Computed values

| formula | symmetry | system | theory | remark | result |
|---|---|---|---|---|---|
| B interstitial segregant at the (112)[11̄0] symmetrical tilt grain boundary in C11b-type WSi₂ | - | best interstitial site found, one segregated atom per 0.82 nm² of boundary plane | r²SCAN | not checked against measurements | segregation energy relative to an interstitial site in bulk WSi₂ (negative = favourable) -2.26 eV |
| Cu | Fm3̄m, #225 | isolated [110] nanowire with a diameter of 0.76 nm, made, 10 atoms per period | r²SCAN | - | g(E_F), electronic density of states per atom at the Fermi level 0.317 states/(eV atom) |
| sublimation In2(C8H18As)2(Et)4(s) → In2(C8H18As)2(Et)4(g) (C8H18As has SMILES CC(C)(C)[As-]C(C)(C)C) | - | molecular solid, space group: P2/c, formula units per primitive cell: 2 | r2SCAN+rVV10//rev-vdW-DF2 | the same calculation in rev-vdW-DF2 missed its lab check on differences between like compounds | static energy of sublimation ΔE_sub, phonons and molecular vibrations excluded 161.3 kJ/mol; ΔH_sub(298 K) estimated as ΔE_static − 2RT 156.4 kJ/mol |
| wurtzite GaN co-doped with Ca (33.3% of cation sites) and Ta (16.7% of cation sites) | - | stress-free, Ga₂₄Ca₁₆Ta₈N₄₈ SQS supercell, one configuration | r2SCAN+rVV10 | - | V per cation 27.59 Å^3; c/a ratio 1.533; ⟨u⟩ 0.3900 |
| amorphous TiO₂ with one added Mo atom | - | +3 charge state, average over supercells | r²SCAN | a learned potential made the glass; charge or spin leaves the guest in some cells; an electronic state is unsure | QTAIM charge of Mo at the transition state of migration 2.16 e; N↑ − N↓ at the saddle point of migration 2.3 μ_B; nearest-neighbor distance of Mo at the transition state of migration 1.90 Å; glass strain energy at the top of the migration barrier 7.51 eV |
| amorphous In-Ga-Zn oxide (In:Ga:Zn = 1:2:1) | - | Zn atom (neighbours O at 1.90, 1.96, 2.07 and 2.34 Å; nearest metal Ga at 3.04 Å; 2.32 Å from the defect) at an O vacancy (charge +1; the missing O was bonded to 1 In, 2 Ga and 1 Zn; nearest metals Ga at 1.8 Å, Zn at 2.3 Å, Ga at 2.4 Å, In at 2.5 Å and Ga at 3.6 Å) | r²SCAN | not checked against measurements; a learned potential made the glass; the isotropic part lacks core polarization; this form is never the stable one in HSE06 | ⁶⁷Zn isotropic hf coupling 24.2 MHz; ⁶⁷Zn hyperfine coupling A_xx (smallest-magnitude principal value) 21.7 MHz; principal value of A(⁶⁷Zn) with the second-largest magnitude 22.3 MHz; ⁶⁷Zn hyperfine tensor eigenvalue of greatest magnitude 28.8 MHz |
| gas-phase ion-pair formation e⁻ + TiF2(NMe2)2 → TiF2(NMe2)⁺ + NMe2⁻ + e⁻ | - | - | r2SCAN-D4//ωB97X-D3(BJ) | not checked against measurements | minimum energy thermochemically required for the reaction at 0 K 10.05 eV |
| free-standing HfO₂ slab (parent phase: polar orthorhombic Pca21, orientation: (101), cation layers: 8) | - | c-axis polarization, 4 H₂O added to each side of the slab, in-plane cell area 36 Å² | r2SCAN on r2SCAN+rVV10 geometries | not checked against measurements | E_rel of the parent crystal (reference: bulk monoclinic P21/c) 61.7 meV per cation |
| BCl₃ adsorbed on a bare amorphous InGaZnO₄ slab | - | coverage 0.86 per nm², reacted: split into BCl2 (on O and Zn) and Cl (on Ga), 1 B-Cl bond opened | RPBE-D3//r2SCAN+rVV10 | not checked against measurements; one small patch, and a learned potential made the glass; other products may be lower | adsorption energy of the reacted state relative to the gas-phase molecule (negative if exothermic) -2.76 eV |
| loss of O⁻ from SOCl₂ on gas-phase electron attachment to leave neutral SCl₂ | - | - | ωB97M-V//ωB97X-D3(BJ) | not checked against measurements | minimum energy thermochemically required for the reaction at 0 K 2.84 eV |
| the reaction tmm* + O* → CH2C(CH)CH2* + OH* on Ru(10-11) | - | tmm: trimethylenemethane | r2SCAN+rVV10//rev-vdW-DF2 | not checked against measurements | reaction energy for separately adsorbed reactants and products 0.40 eV |
| the gas-phase reaction AuMe3(py) → AuMe3 + pyridine | - | py: pyridine | a collision-limit estimate on r2SCAN-D4//PBE0-D3(BJ) | not checked against measurements | maximum possible log10 k∞ at 200 °C, k∞ in s⁻¹ 5.6; maximum possible log10 k∞ at 300 °C, k∞ in s⁻¹ 7.9; maximum possible log10 k∞ at 400 °C, k∞ in s⁻¹ 9.6 |
| the intermediate in the aqueous cleavage of the Ge-Si bond of Ge(SiH3)(OH)2-SiH3 (a cluster model of SiGe) by HF with acetic acid | - | 3 further explicit waters, etchant at 1 mol/L, its parts already together, associative path; at this point: adduct | ωB97M-V/SMD//B3LYP-D4 | - | Wiberg bond index of the Ge–Si bond to the leaving group 0.93; intrinsic atomic orbital (IAO) charge on the Ge center 0.90 e; net atomic charge of the leaving Si from IAO population analysis 0.41 e; Wiberg bond order of the new Ge–F bond 0.38 |
| short-circuited Ru(0001)/Hf₀.₅Zr₀.₅O₂(111)/Ru(0001) capacitor with a polar Pca2_1 film | - | 6 cation planes thick, ordered alloy, hcp Ru strained to fit the film, abrupt single-domain model, polarization counted from cubic fluorite, with 1/4 O added for each outermost cation at its top interface, at the top electrode | PBEsol on r2SCAN+rVV10 geometries | the same calculation in r2SCAN+rVV10 missed its lab check; includes any change in the interface's bonding | change in the interfacial barrier E_C − E_F on ferroelectric switching (P away from minus toward the electrode) -0.06 eV |
| bare α-Al2O3(0001) | - | Ti atom (bonded to 4 Cl, and to 3 O of the surface) of intact adsorbed TiCl4, coverage 0.73 per nm² | PBEsol ΔSCF on r2SCAN+rVV10 geometries | its lab check passed, but had no case like this; partly dissociated, with a bond stretched by over 18%; its calibration, in a metal, may not carry over; less sure, as electrons probably drifted into a level that the hole pulls down; less sure for a transition metal in a compound | Ti 2p3/2 binding energy (referenced to the vacuum level of the adsorbate-free surface, calibrated to one measured line) 462.98 eV |
| 6-layer stack of BN in Ab Bc Ab Bc Ab Bc stacking | - | bottom-up stacking notation, uppercase anions | rev-vdW-DF2 with spin-orbit coupling | not checked against measurements | calculated electronic band gap 4.29 eV |
| ferroelectric orthorhombic ZrO₂ | - | fluorine atom occupying an oxygen lattice site, site 4a, local environment Zr: 3, O: 1, mean bond length at the site 2.23 Å | HSE06 | - | d_min(F–Zr), q = +1 2.16 Å; fluorine displacement from the lattice site in the +1 charge state 0.05 Å; d_min(F–Zr), q = 0 2.21 Å; fluorine displacement from the lattice site in the 0 charge state 0.04 Å |
| H-terminated Si(111) (one H per surface Si atom) | - | reaction Si-H* + SiH2(NEt2)2 → Si-SiH2(NEt2)* + HNEt2 (ligand exchange on a hydrogen-ended surface), simulation cell of area 1.15 nm² | HSE06-D3(BJ)//r2SCAN+rVV10 | its k-points omit Γ, so the gap may be too wide | calculated thin-slab E_g including surface states prior to reaction 1.85 eV; slab HOMO energy vs. vacuum before reaction -5.28 eV; slab ε_LUMO referenced to the vacuum level (before reaction) -3.43 eV; calculated E_gap (thin slab, incl. surface states, after reaction, any gas product removed) 1.85 eV; slab HOMO energy vs. vacuum after reaction (any gas-phase product removed) -4.92 eV; vacuum-aligned lowest empty level of the slab after reaction and purge of any gaseous product -3.07 eV |
| Li2IrIn | F-43m | - | r2SCAN + Boltzmann transport with electron-phonon scattering | this method missed its lab check | phonon-limited electrical resistivity at 295 K 7.60 μΩ·cm; λ_mfp at 295 K, from ρλ/ρ_e-ph 15.2 nm |
| tetragonal (P42/nmc) HfO2 with Gd on 3.12% of the cation sites and F on 1.56% of the anion sites | - | stress-free, one quasi-random Hf31GdO63F cell | r2SCAN+rVV10 | - | Gd effective coordination number 7.6; mean bond length around Gd 2.305 Å; Hf effective coordination number 6.5; mean bond length around Hf 2.137 Å; O effective coordination number 3.3; mean bond length around O 2.140 Å |
| β-Si₃N₄(0001) with 6.0 OH/nm² and 6.0 NH/nm² | - | reaction O-H* + Ru(EtCp)2 → O-Ru(EtCp)* + EtCpH (Ru(EtCp)2 = bis(ethylcyclopentadienyl)ruthenium) at a full inhibitor layer of bis(dimethylamino)dimethylsilane (bound by SiMe2(NMe2)2 + H* → SiC4H12N* + C2H7N; 2.0 per nm²), less one molecule per cell,, 10 Pa gas pressure, 1.50 nm² cell | transition-state theory on ωB97M-V//r2SCAN+rVV10 | not checked against measurements; from a constrained structure, not a true saddle; the slab has a lower form; with estimated vibrations | base-10 logarithm of the per-site net rate in s⁻¹ at 150 °C, assuming no competing reactions -18.1; base-10 logarithm of the per-site net rate in s⁻¹ at 250 °C, assuming no competing reactions -13.5; base-10 logarithm of the per-site net rate in s⁻¹ at 350 °C, assuming no competing reactions -10.5 |
| surface reaction CH₃CH₂CH₃(a) → CH₃CH₂CH₂(a) + H(a) on the N termination of ε-TaN(101̄1) | - | - | optB88-vdW//rev-vdW-DF2 | not checked against measurements | reaction energy for separately adsorbed reactants and products -0.92 eV |
| scandium-doped wurtzite AlN, 50% of cation sites, column-ordered along the c direction | - | fully relaxed Al₂₄Sc₂₄N₄₈ supercell | HSE06 | the same calculation in r2SCAN+rVV10 missed its lab check | ε∞ (E ⊥ c) 5.03; ε∞ (E ∥ c) 5.27 |
| the aqueous cleavage of the Si-N bond of Si(OH)2F-NHSiH3 (a cluster model of silicon nitride) by water | - | 3 further explicit waters, in pure water, associative path | ωB97M-V/SMD//B3LYP-D4 | this method missed its lab check; in ωB97M-V/SMD it lies below a neighboring minimum, so is no barrier from that side | G_rel of the 2nd TS (H transfer, 25 °C, reference: reactants at infinite separation) 44.8 kJ/mol |
| gaseous HOCl⁻ | - | doublet, in loosely held pieces, anion of: hypochlorous acid | ωB97X-D3(BJ) | - | Hirshfeld atomic charge of O -0.29 e; Hirshfeld atomic charge of H 0.08 e; Hirshfeld atomic charge of Cl -0.79 e; Hirshfeld spin population ρ_spin(O) 0.96; Hirshfeld spin population ρ_spin(H) 0.04; Hirshfeld spin population ρ_spin(Cl) 0.00 |
| protonolysis reaction Pt(CH₂CHCH₂)₂(g) + HCl(g) → Pt(CH₂CHCH₂)Cl(g) + CH₃CHCH₂(g) | - | - | PBE0-D3(BJ)//ωB97X-D3(BJ) | the same calculation in ωB97M-V missed its lab check on transition metals' reaction enthalpies | ΔH of reaction at 298 K -18.1 kJ/mol |
| SiH₃Br/C54-TiSi₂(111) (Si-terminated, Si precoverage 17.6 nm⁻²) | - | A = 1.36 nm² | rev-vdW-DF2 | the surface itself rearranges; the layer rearranges into a lower form than its reference; the layer has a lower arrangement that the search missed; the search may have missed a lower arrangement of the layer | d(Si–H) in the adsorbate 1.49 Å; d(Si–Br) in the adsorbate 2.25 Å |
| substitutional fluorine impurity (F_O) in amorphous In-Ga-Zn-O of composition In:Ga:Zn = 3:1:2 | - | O site initially coordinated by four In (2.08, 2.16, 2.20, 2.28 Å), Fermi level at the CBM, chemical potentials from ½F₂ and ½O₂ | HISS | a learned potential made the glass; not checked against measurements; one site in one model | E^f (q = +1) -0.18 eV; E^f (q = -1) 0.46 eV |
| clean (110) surface of tungsten | - | reacted HF (split into F (on W) and H (on W)), coverage = 0.88/nm2 | r2SCAN on r2SCAN+rVV10 geometries | other products may be lower | post-adsorption work function φ 4.86 eV |
| diamond-cubic Ge | - | copper interstitial | r²SCAN | - | Q_Bader(Cu), q = +1 0.15 e |
| surface dissociation step Ti(NH₂)Cl₄* + * → Ti(NH)Cl₄* + H* on N/Ti-terminated TiN(100) | - | - | r2SCAN+rVV10//rev-vdW-DF2 | this method puts whole depositions too far uphill | reaction energy for separately adsorbed reactants and products 0.74 eV |
| SiFI adsorbed on Si-terminated ZrSi2(021) (axes c < a < b) | - | - | rev-vdW-DF2 | this method missed its lab check | ΔE_form (ref. HF(g), SiH₄(g), HI(g), H₂(g)) -2.89 eV |